## rhombohedral Al3CrO6 (space group R3, #146), start: r²SCAN
spin-polarised G₀W₀@r2SCAN results
energy separation from the CBM up to the lowest empty d state in one-shot GW on r2SCAN: 0.00 eV

## rhombohedral TiVO3 (space group R-3, #148), start: r²SCAN
spin-polarised G₀W₀@r2SCAN results
energy separation from the CBM up to the lowest empty d state in one-shot GW on r2SCAN: 0.00 eV